| crystal | symmetry | case | theory | e²qQ/h of ²⁷Al [MHz] | N↑ − N↓ in the atom's Voronoi cell [electrons] |
|---|---|---|---|---|---|
| α-aluminum(III) oxide | - | La-for-Al substitution next to a Zr-for-Al substitution (La_{Al}–Zr_{Al}), charge -1, spin 1, about C1 symmetry, nucleus: Al with 6 O at 1.85 to 2.01 Å, 3.47 Å from the atom with the most spin | r²SCAN on HSE06 geometries | -5.71 | 0.003 |
| wurtzite AlN | P63mc | Ru on Al's site, charge 0, spin 1/2, about C1 symmetry, nucleus: Al with 4 N at 1.88 to 1.89 Å, 3.15 Å from the atom with the most spin | DD-PBE0 on HSE06 geometries | -1.71 | 0.007 |